Computed values

MACE-MPA-0 (machine-learned potential) predicts that gadolinium oxyselenide in I4/mmm, #139 has a formation energy per atom of -3.13 eV per atom.

r2SCAN predicts that Al2Ga2PAs2Sb in P2 has a formation energy per atom of -0.45 eV per atom.

PBE gives TiWC in P3m1 a formation energy per atom of -0.50 eV per atom.

PBEsol gives NaLaCd₄P₄ in P2/m, #10 a formation energy per atom of -0.49 eV per atom.

rev-vdW-DF2 predicts that a sheet of Sn2Ge2S4Te3Se (remark: doubtful: it includes the strain energy of another functional's geometry) has a formation energy per atom of -0.10 eV per atom.

PBEsol gives Cs₄SnPb₃Cl₁₂ in Im3̄m, #229 a formation energy per atom of -1.53 eV per atom.

PET-OMAD-S (machine-learned potential) gives BaPd2PAs in P4/mmm a formation energy per atom of -0.79 eV per atom.

PBE predicts that a free-standing 2D crystal of ordered Hf₀.₅Zr₀.₅S₂ in C2/m, #12 (1L nanosheet) (remark: doubtful: it includes the strain energy of another functional's geometry) has a formation energy per atom of -1.58 eV per atom.

PBEsol gives IrPtRh₂Ni₂Al₆ in I4mm, #107 (remark: doubtful: it includes the strain energy of another functional's geometry) a formation energy per atom of -0.86 eV per atom.

MACE-MPA-0 (machine-learned potential) gives TiVSi4 in Amm2 a formation energy per atom of -0.44 eV per atom.

rev-vdW-DF2 predicts that ordered NiCl₁.₅Br₀.₅ in C2/m, #12 has a formation energy per atom of -0.72 eV per atom.

MACE-MPA-0 (machine-learned potential) predicts that Lu₃TaO₇ in C222₁, #20 has a formation energy per atom of -3.63 eV per atom.

PET-MAD-S 1.6+D3(BJ) (machine-learned potential) predicts that a free-standing 2D crystal of SnSSe in Cm, #8 (1L nanosheet) has a formation energy per atom of -0.44 eV per atom.

PBE predicts that a free-standing 2D crystal of AlIn₄GaSe₆ has a formation energy per atom of -0.58 eV per atom.

PET-OMAD-S (machine-learned potential) gives TiMo₂ in Fmmm, #69 a formation energy per atom of -0.07 eV per atom.

r²SCAN+SOC gives ThCu2 in P6/mmm (remark: doubtful: it includes the strain energy of another functional's geometry) a formation energy per atom of -0.20 eV per atom.

PBEsol gives AuCu2Sn in Cmcm a formation energy per atom of -0.05 eV per atom.

LDA gives Ti5NiBPbSi in Pm a formation energy per atom of -0.46 eV per atom.

PBE predicts that a sheet of HfTiSiGeTe8 has a formation energy per atom of -0.39 eV per atom.

PBE predicts that Si₃GeCSn in Cm, #8 has a formation energy per atom of 0.38 eV per atom.

r²SCAN+rVV10 gives LiBiCl₄ in C2/m, #12 (remark: doubtful: it includes the strain energy of another functional's geometry) a formation energy per atom of -1.47 eV per atom.

r2SCAN gives ordered Cs₀.₅Rb₀.₅AgF₃ in I422, #97 a formation energy per atom of -2.09 eV per atom.

PBE predicts that a sheet of LiOH in P4/nmm (1 layer) (remark: doubtful: it includes the strain energy of another functional's geometry) has a formation energy per atom of -1.54 eV per atom.

PET-MAD-S 1.6 (machine-learned potential) gives ordered Ta₀.₅Nb₀.₅C in C2/m, #12 a formation energy per atom of -0.72 eV per atom.